Simulation summary

crystal	symmetry	theory	remark	result
Ti$_3$Cs$_4$F$_{12}$	Immm, orthorhombic	r²SCAN+U	-	formation energy -3.36 eV/atom
Th$_2$Na$_3$CsF$_{12}$	P3, trigonal	HSE06	-	bulk modulus in HSE06 25 GPa; shear modulus in HSE06 12 GPa; Young's modulus in HSE06 31 GPa
Mn$_3$Cu$_2$O$_8$	C2/m, monoclinic	r2SCAN	-	shear modulus 76 GPa; Young's modulus 196 GPa
CrGeVAsO$_8$	Imm2, orthorhombic	r2SCAN	-	net magnetic moment 0.00 μB/atom
Cr$_2$O$_7$As	P2$_1$, monoclinic	r²SCAN+U	the magnetic order is undecided	net magnetic moment 0.30 μB/atom
PdKF$_4$	C2/c, monoclinic	r²SCAN+rVV10	-	formation energy -2.09 eV/atom
Al$_4$V$_2$Y	I4/mmm, tetragonal	r2SCAN	-	net magnetic moment 0.00 μB/atom
SrCa2FeTe4Cl	I4/mcm	PBE	-	largest atomic moment 3.30 μB; magnetisation 0.00 T; lead of parallel spins over the best other order -91 meV per magnetic atom